With DFT (PBEsol), we obtain for Ti3Au (space group P4/mmm) a density of states within about 0.4 eV of the Fermi level of 0.968 states/eV per atom.
Calculations on orthorhombic intermetallic CoZnSn (space group Amm2) with SCAN yield a density of states within about 0.4 eV of the Fermi level of 0.580 states/eV per atom.
Calculations on YFeC2 (space group Cc) with DFT (PBEsol) yield a density of states within about 0.4 eV of the Fermi level of 0.593 states/eV per atom.
With SCAN, we obtain for tetragonal ordered Hf0.5Ti0.5Ag (space group P4mm) (m/n superlattice, m = 1, n = 1) (remark: doubtful: the average over energy may be far from the value at the Fermi level itself, and can even change the other way) a density of states within about 0.4 eV of the Fermi level of 0.489 states/eV per atom.
Calculations on Heusler Co2GaNb with MS1 yield a density of states within about 0.4 eV of the Fermi level of 0.270 states/eV per atom, a spin polarisation near the Fermi level of 65.78 % and a largest spin moment on one atom of 1.148 μB.
With OFR2, we obtain for Y4PdAuPb2 (space group P-1) (2 + 2 superlattice) a density of states within about 0.4 eV of the Fermi level of 0.652 states/eV per atom.
Calculations on tetragonal zirconium platinum cobalt germanide (Zr2PtCo3Ge4) (space group P-4m2) with DFT (r2SCAN) yield a density of states within about 0.4 eV of the Fermi level of 0.507 states/eV per atom.
Calculations on AlAg (space group P-6m2) (1 + 1 superlattice) with hybrid DFT (HSE06) yield a density of states within about 0.4 eV of the Fermi level of 0.210 states/eV per atom, a shear modulus (Hill average) of 38.40 GPa, a Young's modulus (Hill average) of 101.4 GPa, a Poisson's ratio (Hill average) of 0.320, a longitudinal speed of sound in a polycrystal of 4.653 km/s and a transverse speed of sound in a polycrystal of 2.393 km/s.